transition-state theory on r²SCAN+rVV10 with RPBE's prefactor predicts that a single Sn atom adsorbed at an A-type, square-microfaceted step of Co(0001) (remark: this method missed its lab check on barriers; only a scale, as the barrier is under 3 kT) has an adatom jump rate per path on the terrace at 25 °C of 1.3e+11 s⁻¹, an adatom jump rate per path on the terrace at 100 °C of 1.8e+11 s⁻¹, an adatom jump rate per path on the terrace at 250 °C of 2.6e+11 s⁻¹ and an adatom jump rate per path on the terrace at 400 °C of 3.3e+11 s⁻¹.
HSE06 on r²SCAN geometries gives carbon interstitial at the extrinsic Frank partial in carbon (C) (Fd3̄m, no. 227) (Burgers vector 1/3⟨111⟩, line along ⟨110⟩, fault plane (111), core structure: 5/7 ring, with every atom fourfold, one defect per 10.1 Å of line) (remark: not checked against measurements) an ε(+1/0) − E_VBM in the bulk of 1.13 eV and an ε(0/-1) − E_VBM in the bulk of 4.22 eV.
DFT (LDA) gives a perovskite cell of 8 SrTiO₃ units with 4 of its strontium atoms replaced by barium (one quasi-random cell, (111) film clamped to the lattice of SrRuO3, space group Cc, pseudocubic axes a ≤ b ≤ c) (remark: the same calculation in r2SCAN+rVV10 missed its lab check; for one orientation of the dopants; the cell is polar, so this may be a frozen ferroelectric's response; r2SCAN+rVV10 missed a lab check of how strain shifts anatase's soft mode; omits the quantum motion that keeps real SrTiO3 non-polar) a soft-mode frequency along the a axis of 80 cm^-1, a soft-mode frequency along the b axis of 80 cm^-1, a soft phonon frequency for polarization along c of 74 cm^-1, a soft-mode dielectric strength normalised to the sum over all polar phonons (E ∥ a) of 0.32, a soft-mode dielectric strength normalised to the sum over all polar phonons (E ∥ b) of 0.32 and a fractional soft-mode contribution to ε_ion along c of 0.77.
r²SCAN+rVV10//rev-vdW-DF2 predicts that solid Pb(C12H28NP2Se2)2 (C12H28NP2Se2 has SMILES CC(C)P(=[Se])(N=P([Se-])(C(C)C)C(C)C)C(C)C) (molecular crystal, space group C2/c, 4 formula units per primitive cell) (remark: the same calculation in rev-vdW-DF2 missed its lab check on differences between like compounds) has a ΔE_sub (static, no vibrations) of 230.6 kJ mol⁻¹ and a sublimation enthalpy at 298 K, estimated as the static lattice energy magnitude minus 2RT of 225.6 kJ mol⁻¹.
r²SCAN with a full core hole gives an O atom (neighbours Ga at 1.88 Å (which has 5 O), Ga at 1.88 Å (4 O), In at 2.15 Å (6 O), Zn at 2.33 Å (5 O)) in amorphous oxide with a metal composition of In:Ga:Zn = 2:3:1 (quenched sample no. 6, free of defects, convolved with a 1 eV broadening function, energies calibrated on the observed peak of ZnO) (remark: such values missed their lab check; a learned potential made the glass) a rising-edge energy at 0.25 Mb in the O K-edge absorption spectrum of 532.95 eV, a center of mass of the O K-edge XAS spectrum between 528 and 548 eV of 538.55 eV, an energy position of peak 1 of 2 in the O K-edge X-ray absorption near-edge structure of 535.2 eV and an energy position of oxygen K-edge XANES peak 2 of 2 of 537.7 eV.
DFT-r2SCAN gives a single Zn vacancy at a mixed ⟨c+a⟩ TD in zinc oxide (ZnO) (P6₃mc, no. 186) (b = (1/3)⟨11-23⟩, u = [0001], gliding on (11̄00), lowest-energy core of those found, linear defect density 1/(10.4 Å)) (remark: this method missed its lab check in Si; may not be converged with the cell's size) a segregation energy from the bulk (charge state -2) to the dislocation core (charge state 0), Fermi level at mid-gap, sign chosen so that positive means attraction of 2.06 eV, a binding energy to the dislocation in charge state 0 (positive = attractive) of 2.58 eV, a binding energy to the dislocation in charge state -1 (positive = attractive) of 2.24 eV and a binding energy to the dislocation in charge state -2 (positive = attractive) of 1.98 eV.
DFT-HSE06 gives a vanadium-on-Hf substitution in monoclinic hafnium oxide (charge -2, spin 3/2, about C1 symmetry, nucleus: O with 2 Hf at 1.98 to 2.06 Å and 1 V at 2.15 Å, 2.15 Å from the atom with the most spin) a p-orbital spin population in the atom's PAW sphere of -0.003 electrons.
DFT-HSE06 predicts that the Na_{Al} defect in ordered AlSb₀.₇₅As₀.₂₅ (P4̄3m, no. 215) (ordered alloy) (remark: not converged with the cell's size; spin-orbit coupling matters here, and is left out) has a charge-state transition level (0/-) referenced to the VBM of 0.28 eV and a charge-state transition level (0/-) under the CBM of 1.15 eV.
TASK on r²SCAN geometries gives c-BN:Mg (F-43m) with Mg_B on 6.25% of B sites, 5.3×10²¹ cm⁻³ (without spin-orbit coupling, periodic arrangement of neutral dopant atoms, undoped bulk r2SCAN cell dimensions) (remark: the same calculation in HSE06 missed its lab check) a calculated carrier-induced bandgap shift at matched hole density (undoped host, uniform neutralising background) of 0.115 eV, a hole optical mass in the jellium-doped pure host at equal carrier density of 0.729 m_0 and an unscreened plasma energy of the undoped host at the same hole concentration with a jellium background of 3.17 eV.
DFT-HSE06 predicts that the Ru_{Ti} defect in rutile (titanium dioxide) (charge 0, spin 1, about D2h symmetry, nucleus: Ti with 6 O at 1.91 to 1.99 Å, 3.59 Å from the atom with the most spin, mean of 4 alike) (remark: hardly checked against measurements for such a metal) has an A_iso(⁴⁷Ti) of -0.44 MHz and an A_dip(⁴⁷Ti) (A∥ = A_iso + 2A_dip) of -0.26 MHz.
LAK on r²SCAN geometries gives an In atom (bonded to 6 O; 3.41 Å from the defect) at an O vacancy (charge 0; the missing O was bonded to 4 In; nearest metals In at 2.0 Å, In at 2.1 Å, In at 2.3 Å, In at 2.8 Å and In at 3.4 Å) in amorphous In₂O₃ (remark: such values missed their lab check, which had only other elements; a learned potential made the glass; the structure isn't a minimum in HSE06; it may ionize in a larger cell) a ¹¹⁵In C_Q of -178 MHz.
HSE06 on r²SCAN+rVV10 geometries predicts that Ca-substituted Pbca ZrO₂ (antipolar orthorhombic), Ca/(all cations) = 6.25%, compensating O vacancy site fraction = 3.12% (coherent with the (001) plane of the polar phase at -2% biaxial strain, in its own most stable orientation, one SQS supercell (Zr₃₀Ca₂O₆₂)) (remark: not checked against measurements; the monoclinic phase is strongly distorted) has an energy relative to the monoclinic film of -13.6 meV per formula unit.
DFT-r2SCAN predicts that a Zn atom (neighbours O at 1.89, 1.91 and 2.06 Å; H at 1.66 Å; nearest metal In at 2.88 Å; 1.66 Å from the defect) at an O vacancy with one H 3.4 Å away (charge -1; as H on metal; the missing O was bonded to 3 In and 1 Zn; the metals nearest to the vacant site are Ga at 1.6 Å, In at 1.7 Å, In at 2.4 Å, Zn at 3.0 Å and In at 3.6 Å) in amorphous In-Ga-Zn oxide (In:Ga:Zn = 2:1:1) (remark: such values missed their lab check; a learned potential made the glass; metals trap two of the electrons, and in HSE06 such forms are almost never as stable as charge +1) has a nuclear quadrupole coupling constant C_Q of ⁶⁷Zn of -24.7 MHz and a η (EFG) of 0.70.
HSEsol predicts that Hᵢ–Mg_{Al} in rhombohedral lanthanum aluminate (R3̄c, no. 167) (charge-state-specific ground-state geometry) (remark: rough, as the host's stress is far from linear; not checked against measurements) has a lowest of the three principal elastic dipole components, charge -2, Fermi level pinned to the VBM (positive = lattice dilation) of 6.0 eV, a middle principal elastic dipole moment at charge -2, Fermi level at VBM (sign convention: positive expands the crystal) of 21.2 eV and a largest elastic dipole eigenvalue at charge -2, Fermi energy at the valence-band maximum (positive if the lattice expands) of 29.8 eV.
r²SCAN ΔSCF on r²SCAN+rVV10 geometries predicts that a C atom (in C8H23N2Si; bonded to 2 H, N and C; C-N 1.46 Å, C-C 1.52 Å; one of 2 alike) of reacted SiH2(NEt2)2 (turned into C8H23N2Si (with H from the slab, on Ru)) on H/Ru(0001) (1 ML, fcc hollow) (adsorbed at an areal density of 0.63/nm²) (remark: not checked against measurements; other products may be lower) has an initial-state part of the C 1s shift (relative to C bonded to 2 H, N and C in gaseous SiH2(NEt2)2, after adding the adsorbate-free surface's work function) of 1.43 eV.
DFT-PBEsol predicts that the band of the antisymmetric Si-Cl stretch of Cl bonded to Si (one mode per cell) at the reacting site after the step N-H* + SiHCl3 → N-SiHCl2* + HCl on β-Si₃N₄(0001) with NH₂ and NH coverages of 6.0 and 6.0 nm⁻² (supercell cross-section 1.5 nm²) (remark: not checked against measurements; the product may have lower forms; less sure, as it couples to atoms that were held) has an out-of-plane IR intensity per cell of 20 km/mol.
optB88-vdW//rev-vdW-DF2 gives the SiH₃CH₃* → CH₃* + SiH₃* step on Si-terminated tetragonal-phase MoSi₂(112) at an Cl pre-coverage of 8.1 nm⁻² (cell cross-section 1.24 nm^2) (remark: the same calculation in rev-vdW-DF2 missed its lab check on clean surfaces' barriers; the surface itself rearranges; the layer rearranges into a higher form than its reference, and a lower one may exist; the layer has a lower arrangement that the search missed; may include a further rebuilding of the surface) a reverse activation energy relative to the separately adsorbed products of 1.79 eV.
PBEsol on HSE06 geometries gives S_{N}–Li_{Al} in wurtzite aluminum nitride (q = 0, S = 1/2, approximate Cs symmetry) a total spin population on the Al atoms of 0.02 electrons, a total spin population on the Li atoms of 0.03 electrons, a total spin population on the N atoms of 0.91 electrons and a total spin population on the S atoms of 0.04 electrons.
rev-vdW-DF2 with HSE06 band edges predicts that the Pt_{Mo} defect in 2H-molybdenum diselenide (chemical potentials referenced to the elemental phases) (remark: not checked against measurements) has a defect formation energy at mid-gap of 3.79 eV and a stable charge state q at midgap E_F of 0.00 e.
r²SCAN+rVV10 gives the etch step (*Ge)SiF3 → *GeF + SiF2(g) (SiF2 leaving) on H-terminated Ge(111) (one H per surface Ge atom) (supercell cross-section 1.25 nm²) (remark: not checked against measurements) a ΔE_rxn to the adsorbed (pre-desorption) products of 2.72 eV.
DD-RSH-CAM gives the Be_{Zr} defect in zirconium silicate (ZrSiO₄) (I4₁/amd, no. 141) a charge-state transition level (3+/2+) referenced to the VBM of 1.50 eV, a charge-state transition level (3+/2+) under the CBM of 6.50 eV, a charge-state transition level (2+/0) referenced to the VBM of 2.15 eV and a charge-state transition level (2+/0) under the CBM of 5.85 eV.
DFT-PBEsol predicts that interstitial F next to a vacancy of Al in CuAl2 (I4/mcm) (remark: not checked against measurements) has a relative formation energy of F (most stable site = 0) under extreme Cu-rich conditions, at which a native defect forms at no energy cost of 0.56 eV, a relative formation energy of F (most stable site = 0) under extreme Al-rich conditions, at which a native defect forms at no energy cost of 1.01 eV and a relative formation energy of F (most stable site = 0) at chemical potentials midway between the two limits of 0.78 eV.
HSE06-D3(BJ)//r²SCAN+rVV10 with a ωB97M-V cluster correction predicts that the reaction Si-H* + Sn(iPr)(NMe2)3 → Si-Sn(iPr)(NMe2)2* + HNMe2 (ligand exchange on a hydrogen-ended surface) on H:Si(100)-2×1 with both atoms of every dimer singly terminated (slab area 1.18 nm² per cell) (remark: not checked against measurements) has an adsorption energy E_ads of the reactant (negative = exothermic) of -0.75 eV, an E_rxn (non-interacting reactants to non-interacting products) of -0.96 eV and a reaction energy ΔE_r before product desorption, referenced to the separated reactants of -0.51 eV.
rev-vdW-DF2 gives Si-terminated C49-TiSi₂(021) with one Ti atom 4.2 Å below the surface replaced by Ta (axis setting a < c < b) (remark: the real surface would probably be partly covered by its own adatoms) a height of Ta relative to the top atomic plane of the clean surface of -4.18 Å, a distance of Ta from the ideal lattice position of 0.01 Å, a shortest Ta–Si distance of 2.60 Å, an atoms-in-molecules (AIM) charge of tantalum of 0.83 e and a largest host-lattice atomic displacement u_max of 0.06 Å.